First-principles data

## adsorbed AlBrCl₂ on Al/Sc-terminated Al₃Sc(111)
RPBE//rev-vdW-DF2 results
remark: the same calculation in rev-vdW-DF2 missed its lab check
adsorption energy, with more negative values meaning stronger binding: -1.03 eV
formation energy ΔE_f with respect to solid aluminum and gaseous HBr, HCl and H₂: -3.93 eV

## otherwise H-covered Si(001)-2×1 with rebonded SB steps, reaction SiH2Cl2(g) → SiH2Cl* + Cl* (dissociative adsorption; SiH2Cl goes to the Ge atom and Cl to the Si atom) at two neighbouring rebonded atoms at a step's foot (bare Si and bare Ge), 4.73 nm² cell
transition-state theory on rev-vdW-DF2//r2SCAN+rVV10 results
remark: r2SCAN+rVV10 missed its lab check on barriers; a barrierless path may exist
log10 of the rate constant in s⁻¹ from the adsorbed state at 1000 °C: 11.5

## oxygen vacancy near the a-HfO₂/a-InGaZnO₄ interface, 0.0 Å into the amorphous HfO2 from interface 1, total charge +1, reaction: H in the O vacancy → the vacancy + H on a nearby anion
DFT (r2SCAN) results
remark: one path at one site in one model; an end point may not be fully relaxed; may include a change elsewhere in the stack; the path dips below its start; not checked against measurements
energy of reaction (final minus initial state): 0.03 eV

## non-polar orthorhombic (Pbcn) HfO2 with Zr on 75% of the cation sites, with the dopants filling adjacent cation planes in turn, normal to the polar phase's c axis, Zr₂₄Hf₈O₆₄ supercell, zero stress
r2SCAN+rVV10 results
remark: not checked against measurements
energy relative to the polar orthorhombic Pca2_1 phase: 99.0 meV per formula unit

## solid Ga2(C11H24Te2)Cl6 (C11H24Te2 has SMILES CC(C)(C)[Te]CCC[Te]C(C)(C)C), crystal of discrete molecules packed in P1̄, 2 f.u. in the primitive cell
rev-vdW-DF2 results
crystal density: 2.146 g/cc
lowest optical phonon frequency at q = 0: 22 cm⁻¹

## α-AlF₃(112̄0), ligand transfer F* + HCl → Cl* + HF, which hands Cl to a top Al atom (originally bonded to 5 F), 1.39 nm² surface cell
r2SCAN+rVV10 results
Cl-Al separation at the saddle point (bond formed in the reaction): 2.42 Å
H-F separation at the saddle point (bond formed in the reaction): 1.35 Å
r(H-Cl) at the TS, bond broken: 1.44 Å
r(F-Al) at the TS, bond broken: 1.74 Å
lower-bound estimate of the imaginary harmonic frequency at the transition state: 324 cm⁻¹

## gas-phase reaction Ir(iPr-amd)(cod) → Ir(cod) + iPr-amd, cod: 1,5-cyclooctadiene, iPr-amd: N,N'-diisopropylacetamidinato
a collision-limit estimate on ωB97M-V//PBE0-D3(BJ) results
remark: not checked against measurements
upper-bound log10 k(p→∞) at 200 °C, with k in s⁻¹: -30.0
upper-bound log10 k(p→∞) at 300 °C, with k in s⁻¹: -20.9
upper-bound log10 k(p→∞) at 400 °C, with k in s⁻¹: -14.5

## Sn:ZrO₂ in the antipolar Pbca phase, 6.25 cation% Sn, σ = 0, single SQS configuration, Zr₃₀Sn₂O₆₄
HSE06 on r2SCAN+rVV10 geometries results
remark: not checked against measurements
energy relative to the polar orthorhombic Pca2_1 phase: -4.2 meV per formula unit

## O-site H (H_O) in an amorphous InGaZnO₄ model cooled at 3 K/ps, charge state -1, H bonded to Ga (1.56 Å), closest O 2.66 Å away from H
DFT (r2SCAN) results
remark: a learned potential made the glass; this method's wavenumbers just missed their lab check
highest H vibrational frequency in the harmonic approximation: 1931 cm⁻¹
QTAIM charge of H: -0.45 e

## Ni (nickel) in Fm3̄m, no. 225, S atom adsorption on the (111) surface, non-reconstructed (332) vicinal, 11.3 Å terraces separated by close-packed type-B steps with triangular microfacets, S at 7.3 Å intervals along the step, each binding 1 step-bottom, 2 step-edge and 2 terrace Ni
DFT (PBEsol) results
remark: not checked against measurements
E − E(most stable terrace site): -0.46 eV

## gas-phase dissociation GeMe2Cl2⁻ → GeMe2Cl + Cl⁻
ωB97M-V//ωB97X-D3(BJ) results
remark: not checked against measurements
ΔE of dissociation at 0 K: 1.34 eV

## self-trapped holes (a peroxide at charge +2) in amorphous In-Ga oxide (In:Ga = 2:1), on atoms within a few Å of an O site at the top of the valence band, originally bonded to Ga at 1.88 Å, In at 2.09 Å, In at 2.55 Å
DFT (r2SCAN) results
remark: a learned potential made the glass; not checked against measurements, and a related check on crystals missed; a single hole may be bound too weakly; one site in one model
(+2/+1) double donor level below the conduction band: 0.87 eV
(+1/0) donor level below the conduction band: 1.21 eV
(+2/+1) double donor level above the valence band: 0.49 eV
(+1/0) donor level above the valence band: 0.15 eV

## m-zirconia, Ta_{Zr}-Hᵢ, charge 0, C1 symmetry, local vibrational mode: the 3rd highest of 3
DFT (r2SCAN) results
harmonic isotopic shift on replacing a nearby ¹⁶O with ¹⁸O: -3.3 cm⁻¹

## reaction TiCpCl3* + H* → TiCpCl2* + HCl* on Al-terminated Al3Ti(110)
r2SCAN+rVV10//rev-vdW-DF2 results
remark: the same calculation in rev-vdW-DF2 missed its lab check; may include the slab's own magnetism; only an estimate, as no saddle converged
activation energy relative to the separately adsorbed reactants: 0.91 eV

## SnF⁻ formation by electron attachment to gas-phase SnHF with loss of a neutral hydrogen atom
B2GP-PLYP-D3(BJ)//ωB97X-D3(BJ) results
remark: not checked against measurements
0 K thermochemical threshold energy: 1.41 eV

## amorphous Si3N4 with 4.3 NH2 and 4.3 NH per nm², carrying the product of Mo(C6H6)2 → Mo(C6H6)* + C6H6, reaction Mo(C6H6)* + H2 → MoH(C6H6)* + H* (with that H on an atom that held the fragment, with further changes of bonds), 1.16 nm² cell
HSE06-D3(BJ)//r2SCAN+rVV10 results
remark: not checked against measurements; its edge-sharing tetrahedra may be unusually reactive; one patch of a glass that a learned potential made; other bonds change too; the precursor's own reaction is doubtful; the slab has a lower form
ΔE, separated reactants → adsorbed products: 0.02 eV

## PtHg₄ in Im3̄m, no. 229, at the r2SCAN equilibrium geometry
DFT (r2SCAN) results
ballistic conductance per unit area across the (001) plane: 0.219 ×10¹⁵ S/m²
ballistic conductance per unit area across the (110) plane: 0.222 ×10¹⁵ S/m²
ballistic conductance per unit area across the (111) plane: 0.232 ×10¹⁵ S/m²

## reaction Al(C2H5)(acac)* → Al(C2H5)* + acac* on Al-terminated RuAl(100), acac: acetylacetonate
r2SCAN+rVV10//rev-vdW-DF2 results
remark: the same calculation in rev-vdW-DF2 missed its lab check; only an estimate, as no saddle converged
intrinsic activation energy of the surface step, from the adsorbed reactant: 2.66 eV

## a-SiO₂ with a surface OH coverage of 4.1 per nm², inhibitor layer of 1-hexene (bound by BuCHCH2 + H* → C6H13*), 1.45 nm² supercell
ωB97M-V//r2SCAN+rVV10 results
remark: r2SCAN+rVV10 missed its lab check on layers' densities and losses; one patch of a glass that a learned potential made; the slab has a lower form; this layer may not form
saturation uptake per unit area, until sites run out or further molecules gain over 0.6 eV less than the first: 3.4 molecules per nm²

## Ti (titanium) in P6₃/mmc, no. 194, Mnᵢ
DFT (r2SCAN) results
remark: not checked against measurements
Mn defect formation energy (reference: elemental bulk Mn): 1.63 eV

## monoclinic hafnium oxide, Ni_{Hf}, charge +2, spin 1, about C1 symmetry, nucleus: O with 3 Hf at 2.06 to 2.12 Å, 4.67 Å from the atom with the most spin
hybrid DFT (HSE06) results
remark: a lower, rearranged state exists
local p-channel spin population (PAW-sphere projection): 0.079 electrons

## the reaction CH2CC* → CH2* + C2* on Mo(111)
RPBE//rev-vdW-DF2 results
intrinsic activation energy of the surface step, from the adsorbed reactant: 0.96 eV

## ZnO (zinc oxide), Mg_{Zn}-V_{Zn}, charge +1, spin 3/2, about Cs symmetry, nucleus: Zn with 4 O at 1.94 to 2.01 Å, 3.97 Å from the atom with the most spin, mean of 2 alike
PBEsol on HSE06 geometries results
⁶⁷Zn quadrupolar coupling constant C_Q: 11.5 MHz
integrated spin magnetization in the atom's Voronoi volume: 0.017 electrons

## In(OH)₂(H₂O)–PH₂ + H2O (aqueous In–P cleavage, InP cluster model), no further explicit waters, etchant at 1 mol/L, hydrolysis
r2SCAN-D4/SMD//B3LYP-D4 results
remark: this method missed its lab check; includes the metal's uptake of water; the metal may hold too few waters
ΔG of the reactant complex vs. separated reactants (25 °C): -1.5 kJ mol⁻¹
Gibbs free energy of the transition state (In–O formation, In–P cleavage and H transfer) relative to the separated reactants at 25 °C: 111.4 kJ mol⁻¹
relative free energy of the product complex (PC) at 25 °C, with the sum of the isolated reactants set to zero: 47.3 kJ mol⁻¹

## polar orthorhombic (Pca21) HfO2 with Ce on 12.5% of the cation sites, stress-free, one quasi-random Hf28Ce4O64 cell, uniform polarization reversal with the polar and spacer layers swapping roles
DFT (LDA) results
remark: not checked against measurements; the band's highest image may be no saddle; another path to the same state is lower
energy barrier to polarisation reversal, ΔE_b: 120.6 meV per formula unit

## SrTiO₃/SrSnO₃ superlattice (perovskite structure, (111) orientation), alternating 3 and 1 cation layers, zero-stress cell, space group C2/m, pseudocubic axes a ≤ b ≤ c, single domain, 0 K, constant strain
DFT (LDA) results
remark: the same calculation in r2SCAN+rVV10 missed its lab check; its symmetry isn't settled; omits the quantum motion that keeps real SrTiO3 non-polar
lowest eigenvalue of ε(0): 49.4
middle eigenvalue of ε_static: 84.8
maximum static dielectric eigenvalue ε_max: 122

## gas-phase reaction Si(iPr)4 → Si(iPr)3 + iPr
r2SCAN-D4//PBE0-D3(BJ) results
BDE_298: 303.0 kJ mol⁻¹

## bare Cu2O(111), reaction Cu* + SiCl4(g) → [1 Si in Cu's place, with 3 Cl adsorbed]* + CuCl(g) at a top Cu atom (originally bonded to 1 O), 1.24 nm² cell
rev-vdW-DF2//r2SCAN+rVV10 results
remark: not checked against measurements
conversion-step reaction energy (negative = exothermic): -2.71 eV

## Si dangling bond back-bonded to two Si and one O near the interface of the Hf₀.₅Zr₀.₅O₂/SiO₂/Si(001) stack, 0.5 Å above the lower Si(001)/SiO₂ interface, in the Si, interface 4
hybrid DFT (HSE06) results
remark: one site in one model
net spin magnetic moment in charge state -1: 0.00 μ_B
Si–O bond length, the shortest bond of the Si atom, in charge state -1: 1.697 Å
IAO charge on the silicon atom (q = -1): 0.20 e

## RuAl(001)/PbTiO₃(001)/RuAl(001) capacitor (P4mm film, Ru-terminated electrodes) under short-circuit boundary conditions, 17-cation-layer film, PbO termination, CsCl-structured RuAl strained to the film lattice, abrupt monodomain model, polarization pointing from the first layer to the last
r2SCAN+rVV10 results
remark: not checked against measurements; the electrode is strained by up to 8.0%
layer-averaged cation Bader charge (cation layer 13): 1.42 e
layer-averaged cation Bader charge (cation layer 14): 2.28 e
layer-averaged cation Bader charge (cation layer 15): 1.42 e
layer-averaged cation Bader charge (cation layer 16): 2.28 e
layer-averaged cation Bader charge (cation layer 17): 0.98 e

## aqueous [RuF₅(OH)]²⁻ ion, spin-1 octahedral complex
ωB97M-V/SMD//B3LYP-D4 with no outer waters results
HOMO level: -8.938 eV
E_LUMO (possibly a diffuse state): -0.565 eV
solvation energy ΔE_solv in implicit solvent: -862.2 kJ mol⁻¹
dipole moment relative to the centre of mass: 3.06 D

## gas-phase dissociation Mo(NtBu)(OH)2 → Mo(NtBu)(OH) + OH
PBE0-D3(BJ)//ωB97X-D3(BJ) results
remark: not checked against measurements; a ground state's spin is unsure
bond cleavage energy at 0 K: 3.98 eV